Within HSE06, Se substituting for Cl (site 1 of 6) in KTcCl3 (Cc) (1 in 24) is found to have a substitution energy of 1.48 eV.
Within PBEsol, a Sb-for-Ir substitution (site 2 of 2) in tetragonal FeIr₃ intermetallic (P4/mmm) (substitution level 1/24) is found to have a substitution energy of 0.78 eV.